First-principles data

Crystal & Symmetry & lab value & Functional & Remark & Result \\
\hline
RuAl(110) on MgO(001) (rock salt structure) & - & - & r²SCAN+rVV10 & - & equilibrium interfacial distance d0 2.59 angstrom \\
SnO(001) (P4/nmm)/SrTiO3(100) (Pm-3m) interface & - & - & r²SCAN+rVV10 with HSE06 band edges & - & valence band lineup (SnO measured from SrTiO3) 1.80 eV; conduction band lineup (SnO measured from SrTiO3) -1.29 eV \\
Fm-3m Al(100) on Fm-3m ZrN(100) & - & - & r²SCAN+rVV10 & - & interface separation energy 1.66 J m-2; shortest interatomic distance across the interface 2.12 angstrom; Φ(Al) − Φ(ZrN) 2.34 eV \\
Hf6ZrSnO16 & No. 111 & - & r2SCAN meta-GGA & - & enthalpy of formation -3.50 eV per atom \\
tantalum monoboride(100) & No. 225 & TaB (Cmcm): work function 2.9 eV & r2SCAN meta-GGA & - & work function φ 4.90 eV \\
YSc2Te3 & No. 194 & - & r²SCAN+rVV10 & - & G-modulus 43 GPa; tensile modulus 105 GPa \\
MgO(100) (Fm-3m)/Ca2AsI(10-14) (R-3m) stack & - & - & r²SCAN+rVV10 & - & interface separation energy 0.510 J m-2; shortest interatomic distance across the interface 2.47 angstrom; interfacial dipole shift -0.977 eV \\
NaCl(100) (Fm-3m)/PdS(001) (P42/m) interface & - & - & r²SCAN+rVV10 with HSE06 band edges & - & valence band lineup (NaCl measured from PdS) -2.97 eV; conduction band lineup (NaCl measured from PdS) 2.84 eV \\
KZnF3(100) (Pm-3m)/MoS2(0001) (P63/mmc) stack & - & - & r²SCAN+rVV10 & - & interface separation energy 0.449 J m-2; shortest interatomic distance across the interface 2.71 angstrom; interfacial dipole shift 0.475 eV \\
Fm-3m YN(100) on P21/c HfO2(10-1) & - & - & r²SCAN+rVV10 & - & interface separation energy 1.74 J m-2; shortest interatomic distance across the interface 2.13 angstrom; interfacial dipole shift -1.35 eV \\
Ba2ZnN2(110) (I4/mmm) contacted by In(101) (I4/mmm) & - & - & r²SCAN+rVV10 with HSE06 band edges & this method failed a lab check: a barrier's change between two metals on one substrate & n-type SBH 0.00358 eV; p-type SBH 1.18 eV \\
NaMgF3(010) (Pnma)/SeO2(100) (P42/mbc) stack & - & - & r²SCAN+rVV10 & - & interface separation energy 0.370 J m-2; shortest interatomic distance across the interface 2.09 angstrom; interfacial dipole shift 0.141 eV \\